Calculated properties

orthorhombic KYHf₂Se₆ (Amm2, no. 38) by PBE0@PBE => calculated band gap 1.70 eV